Calculated properties

| formula | space group | system | method | V/N [Å3/atom] |
|---|---|---|---|---|
| Zr2SnPtS8 | C2/m | +2.4% biaxial strain in the (100) plane | PET-OMAD-S (machine-learned potential) | 22 |